W2Si3C5 (P3m1); r²SCAN; density of states N(E) averaged over approximately E_F ± 0.4 eV: 0.346 states/eV per atom
fluorite-type TiH₂, Sn_Ti defect, site fraction 1/16; r²SCAN; density of states N(E) averaged over approximately E_F ± 0.4 eV: 0.460 states/eV per atom